Calculated properties

Task: estimate the DFT (LDA) result for an α-In₂Se₃-structured Ga₂S₃ single layer (in a form with sixfold metals and the middle anion centred (AbCaB), on its own relaxed lattice) (remark: not checked against measurements).
Answer: energy relative to the polar phase 282.20 meV per 5-atom cell